Simulation summary

| Formula | Symmetry | System | Theory | Result |
|---|---|---|---|---|
| Cu₂SeSnTe₃Zn | Cm, #8 | under biaxial strain of +2% in the (001) plane | DFT (r2SCAN) | longest center-to-vertex distance in the Se coordination polyhedron 2.639 Å; strain perpendicular to the (001) plane -2.362 % |
| SSe₂TeZr₂ | Pm, #6 | +0.8% [001] uniaxial strain | r2SCAN+D3(BJ) | longest center-to-vertex distance in the Se coordination polyhedron 2.711 Å; mean transverse normal strain -0.158 % |